We ran WC on Al3Ga3As2P4 [Cm] and found that its atomic volume is 21.4 Å³ per atom.
When Ni1 Pd1 Si2 [P21] is calculated with DFT (LDA), the atomic volume is 12.4 Å³ per atom.